| crystal | symmetry | theory | result | experiment |
|---|---|---|---|---|
| orthorhombic F5SbTl2 | Cmcm | r²SCAN+rVV10 shifted to the HSE06 gap | n(0) 1.87; ε_∞ 3.52; index of refraction at 589 nm 1.92; long-wavelength Δn 0.073; birefringence at 589 nm 0.084; Abbe number (ν_d) 26 | - |
| monoclinic HfNa2Np2S6 | C2/m | r²SCAN shifted to the HSE06 gap | n(0) 2.61; ε_∞ 6.83; index of refraction at 589 nm 2.69; long-wavelength Δn 0.642; birefringence at 589 nm 0.651; optical absorption edge at 1 μm⁻¹ (direct transitions only) 1.62 eV | - |
| monoclinic As2Ge3P | C2/m | r²SCAN+rVV10 shifted to the HSE06 gap | n(0) 3.53; ε_∞ 12.5; index of refraction at 589 nm 4.25; long-wavelength Δn 0.053; birefringence at 589 nm 0.421; optical absorption edge at 1 μm⁻¹ (direct transitions only) 1.47 eV | - |
| orthorhombic AsCaNSr2 | Imma | r²SCAN+rVV10 shifted to the HSE06 gap | n(0) 2.66; ε_∞ 7.10; index of refraction at 589 nm 2.99; long-wavelength Δn 0.155; birefringence at 589 nm 0.087; optical absorption edge at 1 μm⁻¹ (direct transitions only) 1.26 eV | - |
| alpha-PbO2-type F2Zn | - | r²SCAN shifted to the HSE06 gap | n(0) 1.51; ε_∞ 2.28; index of refraction at 589 nm 1.52; long-wavelength Δn 0.013; birefringence at 589 nm 0.013; Abbe number (ν_d) 87 | F2Zn (rutile, P42/mnm): refractive index 1.497 (single crystal) |
| trigonal CaCdCl6Mg | P-31c | r²SCAN+rVV10 shifted to the HSE06 gap | n(0) 1.75; ε_∞ 3.07; index of refraction at 589 nm 1.78; long-wavelength Δn 0.016; birefringence at 589 nm 0.017; Abbe number (ν_d) 44 | - |
| Zn2BeO3 | Imm2 | r²SCAN shifted to the HSE06 gap | n(0) 1.86; ε_∞ 3.45; index of refraction at 589 nm 1.89; long-wavelength Δn 0.026; birefringence at 589 nm 0.026; Abbe number (ν_d) 31 | - |
| monoclinic Ba4Mn3CmO12 | C2/m | r²SCAN+U shifted to the HSE06 gap | n(0) 2.32; ε_∞ 5.39; index of refraction at 589 nm 2.56; long-wavelength Δn 0.163; birefringence at 589 nm 0.297; optical absorption edge at 1 μm⁻¹ (direct transitions only) 2.31 eV | - |
| monoclinic InLi4O6Tc | C2 | r²SCAN shifted to the HSE06 gap | n(0) 2.47; ε_∞ 6.08; index of refraction at 589 nm 1.85; long-wavelength Δn 0.542; birefringence at 589 nm 2.078; optical absorption edge at 1 μm⁻¹ (direct transitions only) 1.58 eV | - |
| monoclinic Ba2O9P2V | C2/c | r²SCAN+U shifted to the HSE06 gap | n(0) 1.69; ε_∞ 2.86; index of refraction at 589 nm 1.71; long-wavelength Δn 0.062; birefringence at 589 nm 0.065; Abbe number (ν_d) 52 | - |
| MgSO3 | Pnma | r²SCAN shifted to the HSE06 gap | n(0) 1.66; ε_∞ 2.76; index of refraction at 589 nm 1.68; long-wavelength Δn 0.082; birefringence at 589 nm 0.086; Abbe number (ν_d) 56 | - |
| triclinic C11H8Cl2N2O2 | P-1 | r²SCAN+rVV10 shifted to the HSE06 gap | n(0) 1.78; ε_∞ 3.16; index of refraction at 589 nm 1.82; long-wavelength Δn 0.301; birefringence at 589 nm 0.337; Abbe number (ν_d) 24 | - |